Calculated properties

Calculations on the Tc_Al defect in w-AlN (+1 charge state, S = 1/2, symmetry close to Cs) with PBEsol on HSE06 geometries yield a net spin magnetization summed over all Al sites of 0.07 electrons, a net spin magnetization summed over all N sites of 0.21 electrons and a net spin magnetization summed over all Tc sites of 0.72 electrons.

With r2SCAN on HSE06 geometries, we obtain for the Ca_Al defect in alpha-Al₂O₃ (defect charge +2, electron spin 3/2, point symmetry ~C3) (remark: the ground state is unsure) a net spin magnetization summed over all Al sites of -0.04 electrons, a net spin magnetization summed over all Ca sites of 0.04 electrons and a net spin magnetization summed over all O sites of 3.00 electrons.